| Crystal | Symmetry | Theory | Zero-frequency electronic refractive index | High-frequency dielectric constant ε∞ | Refractive index at 589 nm | Long-wavelength birefringence | 589 nm birefringence | Absorption threshold for vertical transitions at α = 1 μm⁻¹ [eV] |
|---|---|---|---|---|---|---|---|---|
| CsGdMnTe3 | Cmcm | r2SCAN+rVV10 shifted to the HSE06 gap | 2.50 | 6.26 | 2.84 | 0.215 | 0.423 | 2.45 |